DFT results

rev-vdW-DF2//r2SCAN+rVV10 predicts that the reaction GaMe3 → GaMe2* + Me* (dissociative adsorption) on bare Mo(110) surface (1.12 nm² supercell) (remark: r2SCAN+rVV10 missed its lab check on barriers) has an E_a (relative to the adsorbed state) of 0.09 eV, a transition state energy with respect to the isolated reactants of -1.56 eV and a barrier for the reverse reaction of 0.96 eV. transition-state theory on HSE06-D3(BJ)//r2SCAN+rVV10 gives the reaction C6H4N3* + H* → benzotriazole at a full inhibitor layer of benzotriazole (bound by benzotriazole + OH* → C6H4N3* + H2O; 2.1 per nm²) on amorphous SiO2 with 4.1×10¹⁴ OH/cm² (surface cell area 1.45 nm²) (remark: r2SCAN+rVV10 missed its lab check on layers' densities and losses; one patch of a glass that a learned potential made; the saddle covers only part of the step; the slab has a lower form) an Arrhenius activation energy E_a,f of the forward step, T = 250 °C of 1.88 eV, a log10[k₊ (s⁻¹)] for the forward reaction at 250 °C of -5.2 and a log10 of the reverse rate constant in s⁻¹ at 250 °C of 12.7. r2SCAN meta-GGA gives an added Co atom in a-HfSiO4 (in charge state 0, mean value across supercells) (remark: a learned potential made the glass) a q_Bader(Co) at the starting point of migration of 0.41 e, a net spin moment at the initial site of the migration path of 1.7 μ_B, a nearest-neighbor distance of Co in the initial state of migration of 1.92 Å and a deformation energy of the glass, initial site of the hop of 1.27 eV. ωB97M-V//r2SCAN+rVV10 gives the etch step F2(g) → 2 F (together on 1 Hf) (F2 breaking its F-F bond) on pristine amorphous HfO2 surface (1.19 nm² supercell) (remark: not checked against measurements; one patch of a glass that a learned potential made) a ΔE from the separated reactants to the product of -3.65 eV. HSE06-D3//r2SCAN+rVV10 gives adsorbed Cl2 on an isolated S-deficient MoS2 monolayer, one out of every 16 upper-face S atoms being absent (coverage 0.72 per nm², reacted: split into Cl (unbound) and Cl (on Mo), 1 Cl-Cl bond opened) (remark: not checked against measurements; other products may be lower) an adsorption energy of the reacted state relative to the gas-phase molecule (negative if exothermic) of -2.52 eV. r2SCAN+rVV10//rev-vdW-DF2 gives the reaction RhH(PF3)4(g) + SiH3CH3(g) → RhSi(s) + 4 PF3(g) + 3/2 H2(g) + CH4(g) (remark: this method missed its lab check, putting depositions too far uphill) an E_elec(products) − E_elec(reactants) of 0.65 eV, a free energy of reaction, ΔG_r, at 200 °C and a partial pressure of 1 bar for each gas of -2.58 eV, a free energy of reaction, ΔG_r, at 300 °C and a partial pressure of 1 bar for each gas of -3.20 eV and a free energy of reaction, ΔG_r, at 400 °C and a partial pressure of 1 bar for each gas of -3.81 eV. rev-vdW-DF2 predicts that W on Se's site beside a vacancy of Se across the layer in free-standing monolayer 2H-WSe2 (remark: such values missed their lab check) has an ε(0/1-) − E_v of 1.45 eV, an E_c − ε(0/1-) of 0.15 eV and a (0/-1) transition level referenced to vacuum of -3.87 eV. r2SCAN+rVV10 gives wurtzite Al0.67Sc0.33N with Ga on 8.33% of the cation sites ((0001) film at 0% biaxial strain, one quasi-random Al28Sc16Ga4N48 cell) (remark: not checked against measurements) a stiffened longitudinal acoustic velocity along c of 8.53 km s⁻¹. r2SCAN on r2SCAN+rVV10 geometries gives a Co atom (in C10H10Co2O4; bonded to 4 C, and to 3 Rh of the surface) of reacted dicobalt hexacarbonyl tert-butylacetylene (split into C10H10Co2O4 (on Rh) and 2 × CO (on Rh)) on pristine Rh(111) (adsorbed at an areal density of 1.01/nm²) (remark: other products may be lower) an atoms-in-molecules (AIM) charge on Co in the ground state of 0.52 e, a q_Bader(Co) with the core hole (hole charge included) of 0.36 e and a gain in QTAIM electron population of the adsorbate due to the core hole (exaggerates the charge transfer) of 1.01. HISS predicts that a phosphorus atom occupying an oxygen lattice site in magnesium oxide (total spin moment of 0 μB in the +3 charge state and 1 μB in the +2 charge state) (remark: it has rearranged away from the named sites; a lower electronic state was found; one charge is never the lowest (negative U); one vibration describes it poorly; such values missed their lab check) has a mean number of phonons emitted (Huang–Rhys factor) on relaxing in charge state +3 from the charge +2 geometry of 73, an energy of the effective phonon mode at charge +3, 1D configuration coordinate for the +3/+2 transition of 43 meV, a mean number of phonons emitted (Huang–Rhys factor) on relaxing in charge state +2 from the charge +3 geometry of 89 and an energy of the effective phonon mode at charge +2, 1D configuration coordinate for the +3/+2 transition of 32 meV. r2SCAN meta-GGA predicts that defect complex of an oxygen vacancy and an added hydrogen atom near the a-SiO2/a-InGaZnO4 heterointerface (within non-crystalline InGaZnO4, 6.4 Å from interface no. 1) (remark: one site in one model; a nearby site is lower; a lower state of another sort isn't counted; a lower structure may be missing; the passivant doesn't stay bonded at the defect; includes a wider rearrangement of the stack; an unsure charge correction; not checked against measurements) has an E_b(H) at E_F = E_V of a-InGaZnO4 (vs. free H atom, E_b > 0 means bound) of 5.36 eV, a dissociation energy for release of a free H atom, E_F at midgap of a-InGaZnO4 of 4.60 eV and a detachment energy of hydrogen as a free atom when the Fermi level lies at the conduction band edge of amorphous InGaZnO4 of 3.85 eV. LAK on r2SCAN geometries predicts that an O atom (bonded to 2 Ga and 1 Zn; 3.02 Å from the defect) at an O vacancy (charge 0; the missing O was bonded to 3 Ga; nearest metals Ga at 1.5 Å, Ga at 1.6 Å, Ga at 2.2 Å, Ga at 3.4 Å and Ga at 3.7 Å) in amorphous gallium zinc oxide with an atomic Ga:Zn ratio of 5:1 (remark: such values missed their lab check; a learned potential made the glass) has a ¹⁷O quadrupole coupling constant (C_Q) of 4.04 MHz. r2SCAN meta-GGA gives fcc Ir Σ7 (321)[-111] symmetrical tilt boundary containing N (areal solute density 1/0.83 nm⁻²) (remark: only its sign was checked against measurements) a Δ(2γ_int) per solute atom in the Rice-Wang model, solute in the as-cleaved position (negative = embrittling) of -2.09 eV and a solute-induced change in work of separation, without solute migration to a more stable surface site of -0.40 J m-2. r2SCAN+rVV10 gives the reaction NH2* + H* → NH3(g) (recombinative desorption) at two neighbouring top atoms (Ga-NH2 and Ga-H) on Al-substituted GaN(0001) (one Al at the closest equivalent top-layer position with no bond to the reaction site, surface otherwise H-covered) (3/4 ML H, 1.05 nm² supercell) (remark: the surface rearranged as it relaxed) a zero-point-energy correction to the energy barrier from the initial state of the path of -0.09 eV and a ΔZPE of reaction (to separated products) of -0.03 eV. r2SCAN+rVV10 predicts that polar o-Hf0.5Zr0.5O2 co-doped with cation-site Nb (6.25%) and anion-site N (3.12%) (σ = 0, single SQS configuration, Hf15Zr15Nb2O62N2) has a mean Bader charge on Nb atoms of 2.78 e, a mean Bader charge on Hf atoms of 2.72 e, a mean Bader charge on Zr atoms of 2.69 e, a mean Bader charge on O atoms of -1.35 e and a mean Bader charge on N atoms of -1.58 e. DFT (PBEsol) gives Y2AlGe3 (Pnma) (r²SCAN meta-GGA geometry, axes labelled c, a, b from longest to shortest) an average carrier speed at the Fermi level of 4.24 ×10⁵ m/s. a collision-limit estimate on r2SCAN-D4//PBE0-D3(BJ) gives the gas-phase reaction Li(OAc) → Li + OAc (remark: not checked against measurements) a log10 k_∞ (s⁻¹), upper bound, 200 °C of -34.8, a log10 k_∞ (s⁻¹), upper bound, 300 °C of -25.8 and a log10 k_∞ (s⁻¹), upper bound, 400 °C of -19.5. r2SCAN-D4//ωB97X-D3(BJ) gives the electron-induced cleavage of a free ZrF4(CO) molecule into neutral ZrF4, the CO⁺ fragment ion and 2 outgoing electrons (remark: not checked against measurements) a thermochemical threshold at 0 K of 14.12 eV. RPBE on rescaled rev-vdW-DF2 geometries gives I in place of one Ru atom in the top plane of the Ru(0001) surface (I relaxes off the site) (remark: the same calculation in rev-vdW-DF2 missed its lab check on pure metals) a reaction energy for substituting I for Ru, consuming HI(g) and yielding ½ H2(g) and Ru(s) of -0.40 eV and an E_segr from a like site at 4.2 Å depth to this site (negative if exothermic) of -4.59 eV. ωB97X-D3(BJ) predicts that gaseous TiF(OH)2 (name: fluorodihydroxotitanium) has a Hirshfeld charge on Ti of 0.66 e, a Hirshfeld charge on F of -0.28 e, a net charge of each hydroxo group from Hirshfeld population analysis of -0.19 e, a Hirshfeld spin population on the Ti atom of 0.98, a Hirshfeld spin population on the F atom of 0.00 and an integrated spin density per hydroxyl ligand (Hirshfeld partitioning) of 0.01. LAK on r2SCAN geometries gives a Zn atom (bonded to 5 O; 2.54 Å from the defect) at interstitial H (charge -1; as a hydroxyl; nearest metals Ga at 2.4 Å, Ga at 2.5 Å, Zn at 2.5 Å, Ga at 2.7 Å and Ga at 2.9 Å) in amorphous Ga-Zn oxide (Ga:Zn = 1:1) (remark: such values missed their lab check; a learned potential made the glass; metals trap two of the electrons, and in HSE06 such forms are almost never as stable as charge +1; includes a lasting rearrangement of the glass) a ⁶⁷Zn quadrupole coupling C_Q (eQV_zz/h) of -15.9 MHz. ωB97M-V without VV10//ωB97X-D3(BJ) predicts that gaseous ZnH(NiPr2) (name: (diisopropylamido)hydridozinc) has an electric dipole moment of 0.83 D. r2SCAN meta-GGA predicts that a Ga atom (bonded to 4 O; 3.85 Å from the defect) at an O vacancy (charge +2; the missing O was bonded to 1 Ga and 3 Zn; nearest metals Zn at 2.2 Å, Ga at 2.5 Å, Zn at 2.6 Å, Zn at 2.7 Å and Zn at 3.4 Å) in amorphous multicomponent oxide with In, Ga and Zn cations in a mole ratio of 1:3:6 (remark: not checked against measurements; a learned potential made the glass; without the cell's charged background, about 0.2 eV higher per unit of positive charge; with the core hole its sign may differ) has a Ga 1s BE shift (initial state only) vs. mean Ga BE of the defect-free film of 0.59 eV and a Ga 1s binding energy shift in the initial-state approximation, relative to the same atom without the defect of 0.00 eV. r2SCAN+rVV10 gives HfCp2Cl2 adsorbed on hydroxylated monoclinic ZrO2(-111), with 4.5 bridging OH per nm² (coverage 0.75 per nm², reacted: split into HfC10H10Cl (on O) and Cl (on Zr), 1 Hf-Cl bond opened) (remark: not checked against measurements; other products may be lower) an adsorption energy of the reacted state relative to the gas-phase molecule (negative if exothermic) of -1.87 eV. r2SCAN ΔSCF predicts that an arsenic atom occupying a tin lattice site in rutile tin dioxide (charge +1, atom: O with 1 As at 1.88 Å and 2 Sn at 2.13 to 2.15 Å, 1.9 Å from the defect) (remark: such values missed their lab check) has an O 1s core-level shift (CLS) referenced to the ideal bulk crystal of 0.72 eV, an initial-state O 1s binding-energy shift with respect to the pristine crystal of 0.86 eV and a final-state relaxation contribution to the O 1s BE shift from the perfect-lattice value of -0.14 eV. LAK + Boltzmann transport with a constant relaxation time predicts that TlCu4S3 (P4/mmm) (r2SCAN structure) (remark: the same calculation in r2SCAN missed its lab check on Hall coefficients for a constant mean free path; so anisotropic that a polycrystal's value can lie far from the mean) has a weak-field ordinary Hall coefficient at 295 K with the magnetic field along the a axis of 2.62 ×10⁻¹⁰ m³/C, an ordinary part of the weak-field Hall coefficient at 295 K for H//c (R_H < 0 if electron-like) of 4.71 ×10⁻¹⁰ m³/C and an ordinary ⟨R_H⟩ (295 K, B → 0, orientation average) of 3.32 ×10⁻¹⁰ m³/C. HISS predicts that interstitial H near the interface of Si3N4 on the polar faces of Al0.25Ga0.75N (3.6 Å into the Al0.25Ga0.75N from interface 1, the metal face, (0001), of Al0.25Ga0.75N against Si3N4, bonded to 1 N at charge +1, bonded to 1 Al + 2 Ga at charge -1, Fermi level at the VBM of Al0.25Ga0.75N, against H2 molecules) (remark: one site in one model; the H stays a proton, with its electrons on the stack's own atoms; not checked against measurements) has a formation energy of the defect with charge q = 0 of 2.52 eV. PBE0-D3(BJ)/SMD//B3LYP-D4 gives Al(OH)2(H2O)–OAl(OH)2(H2O) + H2O (aqueous Al–O cleavage, Al2O3 cluster model) (hydrolysis in pure water, 3 additional explicit water molecules) (remark: this method missed its lab check; includes the metal's uptake of water; the metal may hold too few waters; forms with a further bridge, which can be much lower, were left out) a free energy of the pre-reaction complex with respect to the isolated reactants at 25 °C of -11.5 kJ/mol, a Gibbs energy of the activated complex for aluminum–oxygen bond rupture minus that of the isolated reactants at 25 °C of 19.4 kJ/mol and a G_rel of the product complex (25 °C, reference: infinitely separated reactants) of -6.8 kJ/mol. HSE06 ΔSCF on r2SCAN geometries gives an O atom (of a hydroxyl; neighbours In at 2.17 Å (which has 5 O), In at 2.24 Å (6 O), In at 2.33 Å (6 O); H at 0.977 Å; 0.98 Å from the defect) at interstitial H (charge +1; as a hydroxyl; nearest metals In at 2.5 Å, In at 2.6 Å, In at 2.8 Å, Ga at 3.1 Å and In at 3.1 Å) in amorphous multicomponent oxide with In, Ga and Zn cations in a mole ratio of 4:1:1 (remark: a learned potential made the glass; without the cell's charged background, about 0.2 eV higher per unit of positive charge) an O 1s XPS binding energy shift vs. the mean over O atoms in the defect-free film of 2.01 eV. r2SCAN+rVV10 predicts that the reaction Ge (adatom) + Si (top layer) → Ge (top layer) + Si (adatom) (an adatom's exchange into the top layer) on clean Si(001) 2×1 (2.36 nm² supercell) (remark: a bare dimer is flat rather than buckled in some state; a structure isn't fully relaxed; its electronic state is in doubt) has a zero-point correction to the activation barrier of -0.02 eV. HSE06 hybrid DFT gives a Si dangling bond (backed by two Si and one Ge, a model of the Pb1 centre) near the interface of SiO2 on Si0.5Ge0.5(001) strained to Si (1.0 Å into the Si0.5Ge0.5 from interface 1) (remark: one site in one model; this method failed its lab check on Si and SiC) a 0/-1 CTL relative to the Si0.5Ge0.5 VBM of 0.51 eV, an E_CBM(Si0.5Ge0.5) − ε(0/-1) of 0.23 eV, a thermodynamic charge-state transition energy (0/-1) measured from the valence band top of amorphous SiO2 of 4.50 eV and a (0/-1) charge transition level below the CBM of amorphous SiO2 of 2.97 eV. r2SCAN+rVV10 gives (101)-oriented anatase-phase TiO2 with HBr adsorbed on its previously bare surface at an areal density of 5.2 nm⁻² (1.16 nm² supercell) (remark: from a provisional projection) an ICOHP_avg,before of retained Ti–O back bonds for surface Ti that ends up bonded to 1 added Br of -4.78 eV and a mean ICOHP of the intact Ti–O back bonds after modification, for surface Ti bonded to 1 added Br of -4.03 eV.